At the PBE level, WAlGaO₆ [P-42₁m] (-0.5% equibiaxial strain in (001)) shows an a of 4.565 Å, a c of 8.880 Å, a density of 6.759 g/cm3, a ⟨dNN⟩ of 1.918 Å, a shortest Ga nearest-neighbour distance of 1.968 Å and a maximum first-shell bond length around gallium of 2.033 Å.